First-principles data

r2SCAN+rVV10 gives Rb$_{4}$CaF$_{6}$ [#167] a net magnetization of 0.0 μ_B/atom.